{"formula": "β-beryllia", "case": "-1% uniaxial strain along [110]", "xc": "LDA", "lowest optical phonon frequency at Γ (imaginary shown as negative) [cm^-1]": 178.4}
{"formula": "Sn2TeSe2S4", "sg": "C2, no. 5", "xc": "HSE06+D3(BJ)", "electron effective mass m* [m₀]": 0.43}